Calculated properties

YMg4Rh2 (space group P42/mnm)
functional: r²SCAN
plasma frequency: 4.34 eV
√⟨v_F²⟩: 5.24 ×10⁵ m/s
λ × ρ0: 15.3 ×10⁻¹⁶ Ω m²
minimum plasma frequency: 4.09 eV
ωp,max: 4.79 eV
best-axis ρλ: 12.4 ×10⁻¹⁶ Ω m²

Pt4GaAl3 (space group R3)
functional: r²SCAN
plasma frequency: 2.97 eV
√⟨v_F²⟩: 5.41 ×10⁵ m/s
λ × ρ0: 32.7 ×10⁻¹⁶ Ω m²
minimum plasma frequency: 2.95 eV
ωp,max: 2.99 eV
best-axis ρλ: 31.7 ×10⁻¹⁶ Ω m²